{"compound": "BeB2O4", "space_group": "R-3", "method": "DD-r2SCANH", "DD-r2SCANH minimum direct gap minus fundamental gap [eV]": 0.00}